crystal & symmetry & method & distance to the next valence band of its spin [eV] \\
\hline
orthorhombic FrFe$_2$Se$_3$ & Cmcm & r2SCAN+rVV10 & 0.00 \\
orthorhombic Ba$_2$MnNbO$_6$ & Pnma & r2SCAN+U & 0.59 \\
rhombohedral MnONH & R3m & r2SCAN+rVV10 & 0.00 \\
triclinic BeFe$_2$PaO$_6$ & P1 & r2SCAN+U & 1.12 \\
La2Ni2O5 & C2/c & r2SCAN+U & 0.22 \\
orthorhombic ZnNiVO$_4$ & C222$_1$ & r2SCAN+U & 0.00 \\
BaAg2CrS4 & I-42m & DFT-r2SCAN & 0.83 \\
monoclinic K$_2$AgFeCl$_6$ & P2$_1$/c & r2SCAN+U+rVV10 & 0.31 \\